Calculated properties

Calculations on an NbOI2-type monolayer of NbOI2 (at +4% biaxial strain, in a form with no polar shift, on the polar form's lattice) with r2SCAN (remark: not checked against measurements) yield an energy relative to the polar form of 422.43 meV per 8-atom cell. With r²SCAN+rVV10//rev-vdW-DF2, we obtain for the elementary step MoO₂Br₂* + H* ⟶ MoO₂Br* + HBr* on H-precovered Mo(321) at 10.8 H per nm² (surface cell area 1.11 nm²) (remark: the same calculation in rev-vdW-DF2 missed its lab check on clean surfaces' barriers; it may split as it lands; a ligand has nearly left the adsorbed molecule; the layer rearranges into a higher form than its reference, and a lower one may exist; close to its periodic image, so may depend on the cell's size; the path's real top is probably higher; only an estimate, as no saddle converged) an activation barrier from the separately adsorbed reactants of 2.19 eV. Calculations on Ti substituting for Al at a mixed (a+c) threading dislocation in AlN (P6₃mc) (Burgers vector b = 1/3⟨11-23⟩, ξ ∥ [0001], glide plane (1-100), most stable core structure found, defect spacing of 10.0 Å along the dislocation line) with r2SCAN (remark: not checked against measurements) yield a transition level above the bulk valence band (+1/0, at the core) of 2.64 eV, a transition level above the bulk valence band (0/-1, at the core) of 3.09 eV, a transition level above the bulk valence band (-1/-2, at the core) of 3.41 eV, a transition level above the bulk valence band (+1/0, in the bulk) of 3.23 eV and a transition level above the bulk valence band (0/-1, in the bulk) of 4.37 eV. With r²SCAN molecular dynamics, we obtain for the recoil ejection of F from the surface of m-HfO₂(001), bare and reconstructed, then with O replaced by 2 F at 0.9 per nm² (one trajectory with 8.717 eV imparted along the outward normal to the topmost atom, F, held to the surface by 2 F-Hf bonds, 1.06 nm² surface cell at 0 K) (remark: the fragment may still share charge with the slab where its flight was stopped) a gain in potential energy (at 55.91 fs) of 6.31 eV.